Calculated properties

Q: What does HSE give for Ag3SF2 [Immm]?
A: The calculated band gap is 0.0 eV.

Q: What does HSE give for a cubic LuB12(0 0 1) slab [Fm-3m] (7.4 Å film) (remark: doubtful: it includes the strain energy of another functional's geometry)?
A: The surface energy is 4.2 J/m².

Task: estimate the r²SCAN result for a neutral In vacancy in Heusler TiCu2In [Fm-3m] (32-atom cell, from the pure elements).
Answer: formation energy 2.1 eV

Q: What does r²SCAN give for S_I (site 2 of 2) in orthorhombic InSnI3 [Cmcm] (1 in 18)?
A: The substitution energy is 0.8 eV.

Task: estimate the v2-sregTM result for monoclinic Y4PSe2S [P2/m].
Answer: density of states within about 0.4 eV of the Fermi level 0.377 states/eV per atom

Q: What does GGA-PBEsol give for Ti_V in tetragonal zircon BiVO4 (1 in 6)?
A: The substitution energy is 0.7 eV.

Q: What does HSE give for neutral V_Sr (site 3 of 3) in monoclinic Sr4Bi2O [P21/m] (28-atom cell)?
A: The mean outward shift of the defect site's first shell of neighbours is 0.491 Å and the largest shift of a host atom is 0.748 Å.

Q: What does HSE give for NaAgF6 [R-3]?
A: The calculated widest gap near the Fermi level is 3.539 eV and the calculated gap between filled and empty levels is 3.539 eV.

Q: What does GGA-PBEsol give for tetragonal Pd5InGe [P4/mmm]?
A: The density of states within about 0.4 eV of the Fermi level is 0.416 states/eV per atom.

Task: estimate the HSE result for Te substituting for Sb (site 3 of 3) in In2Al4As3Sb3 [P3m1] (1 in 12).
Answer: calculated widest gap near the Fermi level 0.975 eV and calculated gap between filled and empty levels 0.000 eV

Task: estimate the r²SCAN result for the (311) surface of Mn3Pt [Pm-3m] (4.3 Å film) (remark: doubtful).
Answer: surface energy 1.6 J/m²

Q: What does GGA-PBEsol give for the (101) surface of La9Ga4 [I4/m] (9.3 Å film)?
A: The work function is 2.6 eV.